DFT results

cubic Nb$_{3}$Ge (111) contact to rhombohedral InSe (0001) by r2SCAN+rVV10 with HSE06 band edges (remark: this method failed a lab check: a barrier's change between two metals on one substrate) → Schottky barrier Φ$_{n}$ 0.77 eV, Schottky barrier Φ$_{p}$ 0.36 eV
hexagonal Ti$_{2}$AlN (0001) contact to orthorhombic La$_{2}$TiO$_{5}$ (001) by r2SCAN+rVV10 with HSE06 band edges (remark: this method failed a lab check: a barrier's change between two metals on one substrate) → Schottky barrier Φ$_{n}$ 0.69 eV, Schottky barrier Φ$_{p}$ 4.41 eV
orthorhombic NiSb$_{2}$ (010)/cubic CeO$_{2}$ (110) by r2SCAN+rVV10 (remark: this method failed a lab check: work of separation) → work of interfacial separation 1.24 J m⁻²
CoGa3 on AlSb(001) by r²SCAN → interface energy E$_{int}$ 0.83 J m⁻²
cubic ZnS (110)/tetragonal Ga$_{2}$AsP (112) [zincblende (110)] interface, lattice match 2 by r2SCAN+rVV10 with dielectric-dependent hybrid r2SCAN band edges (remark: not checked against measurements) → valence-band edge of ZnS above that of Ga$_{2}$AsP -1.61 eV, conduction-band edge of ZnS above that of Ga$_{2}$AsP 0.50 eV
trigonal SrZn$_{2}$As$_{2}$ (0001)/hexagonal Si$_{3}$N$_{4}$ (0001) by r2SCAN+rVV10 → work of interfacial separation 2.45 J m⁻², shortest interatomic distance across the interface 1.89 angstrom, interfacial dipole -1.60 eV
orthorhombic Ca$_{3}$Ti$_{2}$O$_{7}$ (100)/monoclinic InGa$_{3}$N$_{4}$ (010) [wurtzite (11-20)] by r2SCAN+rVV10 → work of interfacial separation 2.27 J m⁻², shortest interatomic distance across the interface 2.02 angstrom, interfacial dipole -3.19 eV
orthorhombic YScO$_{3}$ (001)/tetragonal AlInP$_{2}$ (100) [zincblende (110)] interface by r2SCAN+rVV10 with HSE06 band edges → valence-band edge of YScO$_{3}$ above that of AlInP$_{2}$ -2.32 eV, conduction-band edge of YScO$_{3}$ above that of AlInP$_{2}$ 1.80 eV
cubic YP (100)/orthorhombic Ta$_{3}$N$_{5}$ (001) by r2SCAN+rVV10 → shortest interatomic distance across the interface 2.44 angstrom, interfacial dipole 0.16 eV
tetragonal TeO$_{2}$ (100)/cubic Cu (111) by r2SCAN+rVV10 (remark: this method missed its lab check) → out-of-plane high-frequency dielectric constant of the film 5.03
TiO$_{2}$ (100) (P4$_{2}$/mnm)/cubic ZnSe$_{2}$ (100) interface by r2SCAN+rVV10 with HSE06 band edges → valence-band edge of TiO$_{2}$ above that of ZnSe$_{2}$ -2.52 eV, conduction-band edge of TiO$_{2}$ above that of ZnSe$_{2}$ -0.80 eV
amorphous Ta0.6Ga0.4O2.1 on GaN by dielectric-dependent PBE0 (remark: a learned potential made the glass) → calculated band-gap energy of the gate insulator 6.058 eV